Simulation summary

[N12] rhombohedral MnRu2Sn (No. 166): computed band gap = 0.00 eV
[r²SCAN] rhombohedral BiAlO3, +6.75% shear strain between [1-100] and [11-20] (remark: without LO-TO splitting): top optical phonon = 744 cm-1
[PET-OMat-S (machine-learned potential)] triclinic ordered HgAs0.25P1.75 (No. 1): energy of formation = 0.06 eV/atom
[MACE-MPA-0 (machine-learned potential)] orthorhombic LaPdCo4 (No. 65): bulk modulus = 116 GPa
[HSE12s] ScSbSeTe2 (C2/m): computed smallest direct gap = 1.443 eV
[HSE06] tetragonal HfZr2Al (No. 139) (remark: doubtful: it includes the strain energy of another functional's geometry): energy of formation = -0.25 eV/atom
[r²SCAN+D3(BJ)] 3R-indium monoselenide, +3.38% shear strain between [1-100] and [11-20]: lowest optical phonon at the zone centre (negative if imaginary) = 40.15 cm⁻¹
[MS-PBEl] CsRbKIrBr6 (F-43m): mean electron mass = 0.70 m_e